When a loss peak (mostly the symmetric C-H stretch of CH3 bonded to Si) in the infrared difference spectrum (after less before, reacting groups only, field normal to the surface, 20 cm-1 line width) of the step O-SiMe3* + WF6 → O-WF5* + SiMe3F (earlier: SiMe3(NMe2) binds at O-H and loses NMe2 as HNMe2) on α-cristobalite SiO2(101) with 4.9 single silanols per nm² (1.6 nm² cell) is calculated with r2SCAN+rVV10 (remark: such values missed their lab check in r2SCAN+rVV10; the product may have lower forms), the harmonic wavenumber is 3010 cm-1.
We ran rev-vdW-DF2 on the band of the rock of NH2 bonded to Si (5 modes per cell) at the reacting site before the step Ru(dmbd)(CO)3 → Ru(dmbd)(CO)2* + CO (dmbd = 2,3-dimethylbutadiene) on β-Si₃N₄(0001) with surface densities of 6.0 nm⁻² for NH₂ and 6.0 nm⁻² for NH (supercell cross-section 1.5 nm²) (remark: such values missed their lab check in r2SCAN+rVV10) and found that its harmonic wavenumber (intensity-weighted mean) is 865 cm-1.
We ran r2SCAN+rVV10 on a gain peak (mostly the O-H stretch of weakly hydrogen-bonded OH bonded to Ga and W) in the infrared difference spectrum (after less before, reacting groups only, field normal to the surface, 20 cm-1 line width) of the step O-H* + WF6 → O-WF5* + HF on amorphous InGaZnO₄ surface model (OH coverage = 6.9 nm⁻²) (supercell cross-section 1.2 nm²) (remark: such values missed their lab check in r2SCAN+rVV10; one small patch, and a learned potential made the glass; the product may have lower forms) and found that its harmonic wavenumber is 3646 cm-1.
When the band of the Si-N stretch of NH2 bonded to Si (one mode per cell) at the reacting site after the step NH3(g) → NH2* + H* (at the two atoms of one dimer (bare Si and bare Si)) on clean, 2×1-reconstructed (001) face of silicon (supercell cross-section 2.4 nm²) is calculated with r2SCAN+rVV10 (remark: the product may have lower forms), the harmonic wavenumber is 842 cm-1 and the harmonic wavenumber with D in place of H is 796 cm-1.
We ran DFT-PBEsol on Liᵢ in Ge-I (at the measured lattice, charge +1, Td symmetry, local vibrational mode: the only one, 3-fold degenerate) and found that its harmonic wavenumber (64-site cell, one k-point) is 360 cm-1.
When the band of the antisymmetric deformation of CH3 bonded to C (2 modes per cell) at the reacting site after the step O-H* + Ru(EtCp)2 → O-Ru(EtCp)* + EtCpH on hydroxylated α-Al2O3(0001), with 15.3 bridging OH per nm² (1.4 nm² cell) is calculated with DFT-PBEsol (remark: such values missed their lab check in r2SCAN+rVV10; the product may have lower forms), the harmonic wavenumber (intensity-weighted mean) is 1428 cm-1.
We ran DFT-r2SCAN on a nearest-neighbor Sn_C–Cᵢ pair in diamond (C) (charge -1, Cs symmetry, local vibrational mode: the 5th highest of 5 found about its light atoms, mostly of atoms other than the defect's C) (remark: the defect has a further local mode, which wasn't calculated) and found that its harmonic wavenumber is 1423 cm-1 and its harmonic wavenumber (¹³C in place of ¹²C at the defect's C) is 1421 cm-1.
When Li_Hf in baddeleyite-type HfO₂ (charge -1, C1 symmetry, local vibrational mode: the only one, mainly a stretch of O-O) is calculated with PBEsol at r2SCAN's lattice (remark: its lab check passed, but had no case like this; may lie within the host's longitudinal optical band), the harmonic wavenumber is 867 cm-1.
We ran r2SCAN+rVV10 on the band of the up-and-down vibration of H bonded to three Mo (mixed with the in-plane vibration of H bonded to three Mo; one mode per cell) at the reacting site after the step OMe* → H2C=O* + H* (earlier: OMe is adsorbed alone) on bare Mo(110) (1.1 nm² cell) (remark: such values missed their lab check in r2SCAN+rVV10; the product may have lower forms) and found that its harmonic wavenumber is 1135 cm-1 and its harmonic wavenumber with D in place of H is 803 cm-1.
When the band of the twist of NH2 bonded to Ga and Hf (mixed with the rock of NH2 bonded to Ga; one mode per cell) at the reacting site after the step N-H* + HfCl4 → N-HfCl3* + HCl on (NH₂ + H)/GaN(101̄0) at full coverage (one NH₂ atop each surface Ga, one H atop each surface N) (supercell cross-section 1.0 nm²) is calculated with rev-vdW-DF2 (remark: the product may have lower forms), the harmonic wavenumber is 904 cm-1.